Simulation summary

| Compound | System | Functional | Remark | Result |
|---|---|---|---|---|
| V_O + Cl near the interface of o-HfO2(100) on amorphous SiO2 | orthorhombic HfO2 side, distance to interface 1 = 0.3 Å | hybrid DFT (HSE06) | one site in one model; the passivant doesn't stay bonded at the defect; its depth differs with its charge; not checked against measurements | binding energy (positive if bound) relative to a free Cl atom (Fermi level at the VBM of orthorhombic HfO2) 2.34 eV |
| near-interface Si dangling bond (three N neighbours) with an extra Cl, Si3N4 on polar-face Al0.25Ga0.75N | a-Si3N4/Al0.25Ga0.75N(000-1) N-face, interface 2, 5.1 Å into the a-Si3N4 | DFT (r2SCAN) | one site in one model; the site was built around H, so may be tight; a lower structure may be missing; not checked against measurements | energy released on binding a free Cl atom, with the defect in charge state 0 both before and after 3.73 eV; Eb vs. free Cl atom (EF = EV of Al0.25Ga0.75N, positive when bound) 2.51 eV; chlorine binding energy referenced to the isolated atom (Fermi energy at the center of the Al0.25Ga0.75N bandgap, positive if favorable) 3.73 eV; E_bind(Cl) (isolated-atom reference, exothermic positive, EF = E_CBM of Al0.25Ga0.75N) 3.48 eV |